Computed values

PBEsol run on bare buckled-dimer Si(100)-p(2×2) surface, band of the C-H stretch of CH2 bonded to C and N (the higher in wavenumber of 2 such; 2 modes per cell) at the reacting site after the step Hf(NEtMe)4 → Hf(NEtMe)3* + NEtMe*, simulation cell of 1.2 nm² (remark: the product may have lower forms) finished: mean length of the bonds involved in the stretch = 1.108 angstrom